Computed values

r2SCAN+rVV10 predicts that the reaction B-C + H2 → B-H + H-C of one molecule with one B-C bond in amorphous SiBCN network in which 8% of the atoms are hydrogen (simulation cell Si28B24N54C8H10) (at one representative 1.61 Å B–C bond, attacked B coordinated by 2 N and 1 C, leaving C by 1 B and 3 Si at 102°, 110° and 132° to that bond) (remark: not checked against measurements; the glass is a bond-switching model; this glass's gap and easiest reactions may be those of defects) has an energy of the pre-reaction complex relative to the gas-phase molecule and the bare glass of -0.16 eV.
r2SCAN meta-GGA gives an O atom (neighbours Ga at 1.82 Å (which has 3 O), Ga at 1.87 Å (5 O), Ga at 1.89 Å (5 O); 3.2 Å from the defect) at an O vacancy (charge +1; the missing O was bonded to 3 Ga; nearest metals Ga at 1.8 Å, Ga at 1.9 Å, Ga at 2.2 Å, Ga at 3.4 Å and Ga at 3.5 Å) in amorphous Ga2O3 (a-Ga2O3) (remark: not checked against measurements; a learned potential made the glass; this form is never the stable one in HSE06) a contact hyperfine parameter for O-17 of -48.5 MHz, a smallest-magnitude ¹⁷O A-tensor principal component of -40.4 MHz, a ¹⁷O HFC tensor principal value of intermediate magnitude of -40.5 MHz and a largest-magnitude ¹⁷O A-tensor principal component of -64.5 MHz.
LAK on r2SCAN geometries gives an O atom (bonded to 3 In and 1 Zn; 2.67 Å from the defect) at an O vacancy holding one H (charge +1; as H on metal; the missing O was bonded to 1 In and 3 Zn; nearest metals Zn at 1.8 Å, In at 2.1 Å, Zn at 2.4 Å, Zn at 2.4 Å and In at 3.6 Å) in amorphous phase of In-Ga-Zn-O with 5:1:6 cation stoichiometry (remark: such values missed their lab check; a learned potential made the glass; the sign means little, as η is near 1) a ¹⁷O NMR quadrupolar coupling parameter C_Q of -1.22 MHz.
ωB97X-D3(BJ) predicts that gaseous ZnMe(OCH2CF3)⁺ (doublet, cation of: methyl(2,2,2-trifluoroethoxo)zinc) has a ZPE correction of 2.198 eV.
r2SCAN+rVV10 gives polar orthorhombic (Pca21) ZrO2 with Ge on 6.25% of the cation sites ((111)-oriented film at +1% epitaxial strain, biaxial, one Zr30Ge2O64 special quasirandom structure, uniform switching through the Pbcm phase, oxygen ions passing through the cation planes) a volume per cation at the transition state of 33.45 Å3 and a theoretical energy gap (at the transition state) of 4.0 eV.
r2SCAN+rVV10 gives the ligand transfer F* + Hacac → acac* + HF, which hands acac to a top Al atom (originally bonded to 2 O and 2 F) on fluorinated α-Al2O3(0001), with 10.2 F per nm² (1.37 nm² cell) (remark: this method missed its lab check on barriers; the starting site has a lower form) an E_a from the adsorbed state of 0.75 eV, a TS energy relative to separated reactants of -1.15 eV and a reverse barrier from the adsorbed products of 0.59 eV.
DFT-LDA gives Hf0.25Zr0.75O2 in the tetragonal P42/nmc structure with Sr replacing 3.12% of the cations, charge-balanced by vacancies on 1.56% of the O sites (cell and ions relaxed to zero stress, single Zr24Hf7SrO63 SQS cell) (remark: not checked against measurements) a shortest pseudocubic lattice parameter of 5.049 Å, an intermediate axis length of the pseudocubic unit cell of 5.056 Å and a largest pseudocubic lattice parameter of 5.091 Å.
PBE0-D3(BJ)//ωB97X-D3(BJ) predicts that the gas-phase dissociative ionization e⁻ + GaH2(SiMe3) → GaH(SiMe3)⁺ + H + 2 e⁻ (remark: not checked against measurements) has a thermochemical threshold E_th(0 K) of 9.02 eV.
RPBE predicts that OsSi (Pm-3m) (remark: not checked against measurements; uses lower magnetic states in which it wasn't relaxed) has an unbound Schottky defect formation energy per f.u. of 1.93 eV, a formation energy of a well-separated antisite pair of 6.58 eV, an Os Frenkel pair formation energy for well-separated defects of 8.84 eV and a Si Frenkel pair formation energy for well-separated defects of 7.04 eV.
rev-vdW-DF2//r2SCAN+rVV10 gives the etch step *ReF2 + *F → ReF3(g) (the Re is an adatom, and takes F from the terrace) on Re(0001) with 1.0 F per nm² on its terrace (1.05 nm² cell) (remark: not checked against measurements; the open-shell product is less sure) a reaction energy to the separated products of 4.86 eV and a desorption energy of the volatile product of 4.89 eV.
optB88-vdW//r2SCAN+rVV10 gives the reaction C3H9Si* + H2 → C3H10Si + H* at a full inhibitor layer of hexamethyldisilazane (bound by SiMe3(NHSiMe3) + H* → SiC3H9* + SiC3H11N; 2.8 per nm²) on amorphous SiO2 surface with an OH density of 4.1 nm⁻² (simulation cell cross-section 1.45 nm²) (remark: r2SCAN+rVV10 missed its lab check on layers' densities and losses; one patch of a glass that a learned potential made; the slab has a lower form) an activation barrier relative to the adsorbed state of 2.49 eV, a TS energy relative to separated reactants of 2.44 eV, a ΔE_r for forming the adsorbed products from the non-interacting reactants of 0.81 eV, a reaction energy from the separated reactants to the separated products of 1.40 eV and an E_des of the gaseous product of 0.58 eV.
r2SCAN meta-GGA gives an O atom (bonded to 1 In, 1 Ga and 1 Zn; 3.66 Å from the defect) at interstitial H (charge -1; as a hydroxyl; nearest metals Ga at 2.3 Å, In at 2.6 Å, Zn at 3.0 Å, Ga at 3.1 Å and In at 3.1 Å) in amorphous InGaZnO4 of low density (4.75 g/cm³) (remark: such values missed their lab check; a learned potential made the glass; metals trap two of the electrons, and in HSE06 such forms are almost never as stable as charge +1) a ¹⁷O NMR quadrupolar coupling parameter C_Q of 5.03 MHz and an asymmetry η_Q of the quadrupole coupling tensor of 0.50.
ωB97M-V/SMD//B3LYP-D4 gives hydrolysis of Si(OH)3–OSi(OH)3 (a cluster mimicking SiO2) at the Si–O bond promoted by HF(aq) (3 extra explicit H2O, [etchant] = 1 M, associative alternative to the lowest pathway found) (remark: this method missed its lab check) a Gibbs free energy barrier at 25 °C (largest rise from the reactants or any preceding minimum) of 91.3 kJ/mol.
DFT (PBEsol) predicts that tetragonal (P42/nmc) HfO2 with Mg on 3.12% of the cation sites and compensating vacancies on 1.56% of the O sites (clamped to the polar phase's (111) plane at +3% biaxial strain, in its own lowest orientation, one quasi-random Hf31MgO63 cell) (remark: the same calculation in r2SCAN+rVV10 missed its lab check; the tetragonal cell is distorted, and is tetragonal only on average) has a film energy relative to the polar orthorhombic phase (Pca2_1) film of -1.3 meV per formula unit.
harmonic transition-state theory on r2SCAN+rVV10//rev-vdW-DF2 predicts that the reaction Rh(acac)(cod)* → Rh(CH3C(O)CHC(CH2)O)(cod)* + H* on Rh(111) precovered with 2.5 CH3 per nm² (1.57 nm² cell, acac: acetylacetonate, cod: 1,5-cyclooctadiene) (remark: the same calculation in rev-vdW-DF2 missed its lab check on clean surfaces' barriers; the layer rearranges into a higher form than its reference, and a lower one may exist; the search may have missed a lower arrangement of the layer; the slab's lower magnetic state isn't used; may be too fast, as any rise to the separated fragments isn't counted) has a log10(k_f/s⁻¹) at 200 °C of 9.6, a log10(k_f/s⁻¹) at 300 °C of 10.2 and a log10(k_f/s⁻¹) at 400 °C of 10.6.
PBE0-D3(BJ) predicts that the gas-phase reaction PH2(OtBu) → PH + tBuOH (remark: not checked against measurements; the products need a change of spin) has a single-step enthalpy barrier at 298 K of 251.6 kJ/mol and a single-step entropy of activation, ΔS‡, at 298 K and 1 bar of 7 J/(mol K).